First-principles data

According to r2SCAN+SOC, neutral Va(W) in ZrW2MoS8 (space group Cm) (24-atom cell, μ_i = μ_i(pure element)) (remark: doubtful: it includes the strain energy of another functional's geometry) has an E_f of 5.80 eV.
At the r²SCAN level, neutral Va(N) (site 3 of 4) in AlB6N7 (space group C2) (56-atom cell, μ_i = μ_i(pure element)) shows an E_f of 7.55 eV.